First-principles data

According to r2SCAN+rVV10, the reaction Hf-N + NH3 → Hf-NH2 + H-N of one molecule with one Hf-N bond in a-Hf2Si2O5N2 (one representative site, d(Hf–N) = 2.33 Å, attacked Hf bound to 6 O + 1 N, leaving N to 1 Si + 3 Hf, ∠Hf–N–X = 90°, 101°, 114°) (remark: this method missed its lab check on reaction energies; a learned potential made the glass; other bonds change too; the search is unsure in glasses with a metal; includes a lasting rearrangement of the glass) has a reaction energy relative to the gas-phase molecule and the pristine glass (negative = exothermic) of 0.21 eV.
At the optB88-vdW//rev-vdW-DF2 level, the reaction CH2C(CH)NCH* → CHC(CH)NCH* + H* on Si-terminated CoSi2(111) (remark: not checked against measurements) shows a reaction energy relative to isolated adsorbed species, without coadsorbate interactions of 0.46 eV.
At the rev-vdW-DF2//r2SCAN+rVV10 level, the reaction [C2H2N3]* + Ru(tmm)(CO)3 → [C2H2N3]Ru(tmm)(CO)2* + CO (Ru(tmm)(CO)3 = tricarbonyl(trimethylenemethane)ruthenium) at a full inhibitor layer of 1,2,4-triazole (bound by triazole + NH2* → C2H2N3* + NH3; 3.4 per nm²), less one molecule per cell, on a-Si3N4 surface bearing 4.3 NH2 groups and 4.3 NH groups per nm² (supercell area of 1.16 nm²) (remark: not checked against measurements; its edge-sharing tetrahedra may be unusually reactive; one patch of a glass that a learned potential made; the slab has a lower form) shows a reaction energy from the separated reactants to the adsorbed products of 0.28 eV.
According to r2SCAN+rVV10//rev-vdW-DF2, the loss of SiH2 from cyclo[C(CH2CH3)(SiH2)CHCHCHCH](a) to give EtCp(a) + SiH2(a) on NiSi2 (Si-terminated (111) surface) (remark: not checked against measurements) has a reaction energy relative to isolated adsorbed species, without coadsorbate interactions of -0.02 eV.
According to optB88-vdW//rev-vdW-DF2, the surface reaction CH3N(C)CH_ads → CH3NC_ads + CH_ads over Ru(0001) (remark: not checked against measurements) has a reaction energy relative to isolated adsorbed species, without coadsorbate interactions of -0.76 eV.
At the r2SCAN+rVV10//rev-vdW-DF2 level, CH3CCCCH3(ads) → CH3CCCCH2(ads) + H(ads) on RhAl(110) with mixed Al/Rh termination (remark: not checked against measurements) shows a reaction energy relative to isolated adsorbed species, without coadsorbate interactions of -0.15 eV.
According to r2SCAN+rVV10, the reaction [C2H5O]* + HfCl4 → Cl* + [C2H5O]HfCl3 at a full inhibitor layer of ethanol (bound by EtOH → C2H5O* + ½ H2; 5.9 per nm²), less one molecule per cell, on pristine Mo(110) (supercell area of 1.54 nm²) (remark: not checked against measurements; the reference layer relaxed to a lower form) has a reaction energy from the separated reactants to the adsorbed products of -1.35 eV and an energy of the separated products relative to the separated reactants of 0.07 eV.
According to r2SCAN+rVV10, the reaction MoCl5 → MoCl4* + Cl* at a full inhibitor layer of trichloro(propyl)silane (bound by Si(nPr)Cl3 → SiC3H7* + 3 Cl*; 1.3 per nm²), less one molecule per cell, on pristine W(110) (supercell area of 1.48 nm²) (remark: not checked against measurements; other bonds change too; the inhibitors move aside, over an unknown barrier) has a reaction energy from the separated reactants to the adsorbed products of -7.19 eV.
According to rev-vdW-DF2//r2SCAN+rVV10, the reaction Be (adatom) + Ga (top layer) → Be (top layer) + Ga (adatom) (an adatom's exchange into the top layer) on clean GaP (110) (surface supercell of 1.25 nm²) (remark: not checked against measurements) has an energy of reaction of -0.98 eV.
At the rev-vdW-DF2 level, Al(acac)(CH3)2* → Al(CH3)2* + acac* on the Al/Sc-terminated Al3Sc(111) surface (acac: acetylacetonate) (remark: this method puts whole depositions too far uphill) shows a reaction energy relative to isolated adsorbed species, without coadsorbate interactions of 0.03 eV.
At the optB88-vdW//r2SCAN+rVV10 level, the reaction O-[C10H23Si]* + MoCl5 → O-MoCl4* + [C10H23Si]Cl at a full inhibitor layer of (dimethylamino)dimethyl(octyl)silane (bound by SiMe2(nOct)(NMe2) + H* → SiC10H23* + C2H7N; 2.7 per nm²), less one molecule per cell, on a-Al2O3 with a surface OH coverage of 7.2 per nm² (supercell area of 1.11 nm²) (remark: not checked against measurements; energies may be too low, as the slab itself rearranged; one patch of a glass that a learned potential made; the separated products may be too high; the slab has a lower form) shows an energy of the separated products relative to the separated reactants of -0.06 eV.
According to rev-vdW-DF2, the splitting of a C6 chain into 2 CCC units (all species adsorbed) on the aluminum-terminated (110) face of Al3Ta (chain-C6: a chain of bare carbon atoms) (remark: not checked against measurements) has a reaction energy relative to isolated adsorbed species, without coadsorbate interactions of -2.29 eV.
According to optB88-vdW//r2SCAN+rVV10, the reaction [C2H5S]* + Hf(NMe2)4 → NMe2* + [C2H5S]Hf(NMe2)3 (Hf(NMe2)4 = tetrakis(dimethylamido)hafnium) at a full inhibitor layer of ethanethiol (bound by EtSH + OH* → C2H5S* + H2O; 3.3 per nm²), less one molecule per cell, on a-HfO2 with a surface OH coverage of 6.7 per nm² (supercell area of 1.19 nm²) (remark: not checked against measurements; in the adsorbed product the ligand only bridges to the surface; one patch of a glass that a learned potential made) has a reaction energy from the separated reactants to the adsorbed products of -1.18 eV.
At the r2SCAN+rVV10 level, the etch step *OH + *OH → *O + H2O(g) (H2O forming from OH and a neighbouring OH; once the site has reacted with 2 HF) on TiO2 termination of the clean tetragonal SrTiO3(001) surface (cell area 1.21 nm²) (remark: not checked against measurements; the initial surface may have a lower form) shows a ΔE_rxn including desorption of the products of 1.33 eV and a ΔE_rxn (to adsorbed products) of 0.79 eV.
According to r2SCAN+rVV10//rev-vdW-DF2, CCC* dissociation into C2* and C* on the Si-terminated IrSi(011) surface (lattice parameters b < a < c) (remark: not checked against measurements) has a reaction energy relative to isolated adsorbed species, without coadsorbate interactions of 0.80 eV.
At the r2SCAN+rVV10//rev-vdW-DF2 level, the surface reaction CH2NH* → CHNH* + H* on the Al-terminated γ-TiAl(110) surface (remark: not checked against measurements; the slab's lower magnetic state isn't used) shows a reaction energy relative to isolated adsorbed species, without coadsorbate interactions of -0.41 eV.
At the rev-vdW-DF2 level, the dissociation of adsorbed CH3NH into adsorbed CH3 and NH on Si-terminated C49 TiSi2(021) (lattice parameters a < c < b) (remark: not checked against measurements) shows a reaction energy relative to isolated adsorbed species, without coadsorbate interactions of -0.63 eV.
At the HSE06-D3(BJ)//r2SCAN+rVV10 level, the reaction [C2F3O2]* + Ru(tmm)(CO)3 → [C2F3O2]Ru(tmm)(CO)2* + CO (Ru(tmm)(CO)3 = tricarbonyl(trimethylenemethane)ruthenium) at a full inhibitor layer of CF3COOH (bound by CF3COOH + OH* → C2O2F3* + H2O; 3.4 per nm²) on a-SiO2 with a surface OH coverage of 4.1 per nm² (supercell area of 1.45 nm²) (remark: not checked against measurements; one patch of a glass that a learned potential made; the slab has a lower form) shows a reaction energy from the separated reactants to the adsorbed products of 0.88 eV and an energy of the separated products relative to the separated reactants of 1.21 eV.
At the RPBE//rev-vdW-DF2 level, the reaction HCO* → CH* + O* on Ni/Si-terminated NiSi(111) (remark: not checked against measurements) shows a reaction energy relative to isolated adsorbed species, without coadsorbate interactions of -0.87 eV.
At the PBE0-D3(BJ) on r2SCAN+rVV10 geometries level, the reaction Si-OH + HCl → Si-Cl + H2O of one molecule with one Si-OH bond in a-SiO2 with OH:Si = 1:6 (Si36O75H6 cell) (cleavage of one 1.61 Å bond chosen for a low-lying transition state, between an attacked Si bonded to 4 O and a leaving O bonded to 1 H and 1 Si with a bond angle of 125°) (remark: the same calculation in r2SCAN+rVV10 missed its lab check on reaction energies; the glass is a bond-switching model) shows an energy of reaction (referenced to the free gas and pristine glass, with the byproduct desorbed to the gas phase, negative when favorable) of 0.31 eV.
At the RPBE//rev-vdW-DF2 level, the reaction PtI* → Pt* + I* on Si-terminated PtSi(011) (axes b < a < c) (remark: this method puts whole depositions too far uphill) shows a reaction energy relative to isolated adsorbed species, without coadsorbate interactions of 0.50 eV.
At the optB88-vdW//rev-vdW-DF2 level, the surface reaction Al(CH3)2I_ads → Al(CH3)I_ads + CH3_ads over Cu(111) (remark: this method puts whole depositions too far uphill; a bond is so stretched that an adsorbate may be little more than its pieces) shows a reaction energy relative to isolated adsorbed species, without coadsorbate interactions of 0.52 eV.
According to HSE06-D3(BJ)//r2SCAN+rVV10 with a CCSD(T) cluster correction, the etch step (*Si)SiF3 + HCl(g) → *SiH + SiClF3(g) (HCl breaking the last Si-Si back bond; once the site has reacted with 2 F2) on Si(100)-(2×1), with one F on each dimer atom (1.18 nm² cell) (remark: not checked against measurements; may include the relief of strain in an etched pit) has an energy of the separated products relative to the separated reactants of -1.09 eV, a relative energy of the adsorbed product state (separated reactants = 0) of -1.47 eV and an energy required to desorb the volatile reaction product of 0.38 eV.
According to RPBE//rev-vdW-DF2, the reaction BHCl2* → BCl2* + H* on Co(0001) (remark: not checked against measurements) has a reaction energy relative to isolated adsorbed species, without coadsorbate interactions of 0.15 eV.